Calculations on InGa4P4Sb (No. 44) with PBEsol yield a ΘD (elastic) of 343.1 K.